DFT results

compound; space group; system; method; remark; result
MnRh₂Al₃; P4/mmm, no. 123; biaxially strained by +3% in the (110) plane; r2SCAN; -; "N(E) within ~0.2 eV of EF 0.301 states/eV per atom; spin polarization near the Fermi level -20.15 %; highest spin magnetic moment among all atomic sites 3.205 Bohr magnetons; strain energy per atom 20.35 meV per atom; average of the two in-plane principal stresses (tension taken as positive) 7.485 GPa"
beta-lithium aluminide; Fd-3m, no. 227; biaxially strained by +1.5% in the (110) plane; BLYP; -; "N(E) within ~0.2 eV of EF 0.178 states/eV per atom; average Fermi velocity 5.311 10⁵ m/s; strain energy per atom 2.230 meV per atom; average of the two in-plane principal stresses (tension taken as positive) 1.447 GPa"
MgTlI₃; P2₁/m, no. 11; -; LDA; -; cell volume per atom 34.2 Å³ per atom
Cd2Hg4STe5; P3m1; +1.5% uniaxial strain along [1-100]; r2SCAN; -; "unit cell dimension a 4.616 Å; length of lattice vector c 22.30 Å; theoretical density 6.929 g cm⁻³; average nearest-neighbor distance ⟨dNN⟩ 2.768 Å; d_min(S–first shell) 2.537 Å; distance from sulfur to the furthest atom in its first coordination sphere 2.765 Å"
SrGdO₄; Cm, no. 8; at the lattice parameters of SrLaO₄; TM; -; "spin polarization near the Fermi level 93.31 %; highest spin magnetic moment among all atomic sites 6.736 Bohr magnetons"
CaMgAsO4F; C2/c; at 4 GPa; HSE06; -; theoretical lowest direct bandgap 6.546 eV
CrNi₂Ag; P4/mmm, no. 123; -; r2SCAN; -; "N(E) within ~0.2 eV of EF 0.850 states/eV per atom; average Fermi velocity 3.366 10⁵ m/s"
HfZr2B2; C2/m; -; r²SCAN+SOC; -; N(E) within ~0.4 eV of EF 0.560 states/eV per atom
Ag₃SbTe₄; C2/m, no. 12; -; LDA; -; cell volume per atom 25.2 Å³ per atom
Ag₂ThBr₆; P-31m, no. 162; -; BEEF-vdW; -; cell volume per atom 34.5 Å³ per atom
delafossite AgAlO2; R-3m; at 6 GPa; r2SCAN; -; theoretical lowest direct bandgap 3.316 eV
Li₂YBiTe₄; P2/m, no. 10; -; PET-OMat-S (machine-learned potential); -; "Hill shear modulus 18.17 GPa; Young's modulus (Voigt–Reuss–Hill average) 45.59 GPa; Hill-averaged Poisson ratio 0.254; longitudinal sound velocity vl (polycrystalline) 3.087 km s⁻¹; shear sound speed (polycrystalline) 1.772 km s⁻¹; Debye characteristic temperature from elastic data 189.7 K"
Ti₃InN; Pmmm, no. 47; -; PET-OMAD-S (machine-learned potential); -; formation energy per atom -1.01 eV atom⁻¹
ordered Ti₀.₅Zr₀.₅S₁.₅Se₀.₅; Cm, no. 8; at the lattice parameters of HfZrS₃Se; r²SCAN+D3(BJ); without LO-TO splitting; ω_max(Γ) 323 cm^-1
Li₂CdSiSe₄; I-42m, no. 121; -; PET-OMAD-S (machine-learned potential); -; "C44 15.70 GPa; Hill-averaged Poisson ratio 0.322; longitudinal sound velocity vl (polycrystalline) 3.685 km s⁻¹; shear sound speed (polycrystalline) 1.887 km s⁻¹; Debye characteristic temperature from elastic data 220.0 K"
Mg₂ZnS₃; P-3m1, no. 164; at the lattice parameters of Mg₂ZnSe₃; SCAN+rVV10; -; theoretical band gap 1.85 eV